{"formula": "Sn2S3Se", "sg": "Cm", "case": "+1.5% biaxial strain in the (100) plane", "xc": "r2SCAN+D3(BJ)", "E_strain [meV/atom]": 4.923, "half-trace of the in-plane stress tensor (compression negative) [GPa]": 2.155}
{"formula": "Au", "xc": "r2SCAN meta-GGA", "total DOS at the Fermi energy [states/eV per atom]": 0.273, "average band velocity magnitude at EF [10⁵ m/s]": 14.21, "modulus of rigidity (Hill average) [GPa]": 18.75, "Hill Young's modulus EH [GPa]": 54.09, "c11 [GPa]": 170.7, "c12 [GPa]": 148.3, "measured": "shear modulus 27 GPa (approximate value), Young's modulus 81 GPa (fcc, 293 K), C11 186 GPa (fcc, single crystal, 298 K), C12 163 GPa (fcc, 298 K)"}
{"formula": "monoclinic PdCu4Al4Sn intermetallic", "sg": "Cm", "case": "+1.5% biaxial strain in the (001) plane", "xc": "DFT (PBEsol)", "remark": "doubtful: the k-mesh, or the interpolation on it, may be too coarse", "mean density of states in a window of roughly ±0.2 eV centred on EF [states/eV per atom]": 0.247}
{"formula": "tetragonal ordered Sn0.5Si0.5O2", "sg": "I41md", "case": "-1.2% biaxial strain in the (001) plane", "xc": "r2SCAN meta-GGA", "cell volume per atom [Å³/atom]": 10}
{"formula": "tetragonal In2GaPSb2", "sg": "I-4m2", "case": "-1% uniaxial strain along [001]", "xc": "r2SCAN meta-GGA", "min. optical phonon freq. at Γ (imag. as negative) [cm⁻¹]": 48.25}
{"formula": "trigonal In2AlAsSb2", "sg": "P3m1", "case": "+2% biaxial strain in the (0001) plane", "xc": "r2SCAN meta-GGA", "strain perpendicular to the (0001) plane [%]": -1.170}
{"formula": "trigonal hafnium telluride HfTe2", "sg": "P-3m1", "case": "+2% biaxial strain in the (0001) plane, other dimensions held", "xc": "PBE+D3(BJ)", "remark": "without LO-TO splitting", "highest-frequency Γ mode without LO–TO splitting [cm⁻¹]": 178}
{"formula": "α-Sn", "case": "+1.6% uniaxial strain along [001], other dimensions held", "xc": "PBE+D3(BJ)", "mean density of states in a window of roughly ±0.2 eV centred on EF [states/eV per atom]": 0.072, "E_strain [meV/atom]": 1.606, "uniaxial stress (tension positive) [GPa]": 0.859}